First-principles data

Compound  Symmetry  Case  Functional  Result
MoTi₂Zr₂C₄  #8  (001)-plane biaxial strain: -3%  DFT (r2SCAN)  density of states N(E) averaged over approximately EF ± 0.2 eV 0.419 states/eV per atom; strain energy 36.27 meV atom⁻¹; average in-plane stress (tensile positive) -16.06 GPa
Ti₂Hf₂C₃  #12  -  SOGGA  density of states N(E) averaged over approximately EF ± 0.2 eV 0.372 states/eV per atom
GaNi₂Mg  #225  at the lattice parameters of MgPd₂Ga  r2SCAN+SOC  density of states N(E) averaged over approximately EF ± 0.2 eV 0.647 states/eV per atom; maximum local spin moment 0.356 μB; maximum magnitude of the site-projected orbital moment 0.031 μB
CrNbN  #129  (100)-plane biaxial strain: +0.8%  DFT-LDA  density of states N(E) averaged over approximately EF ± 0.2 eV 0.378 states/eV per atom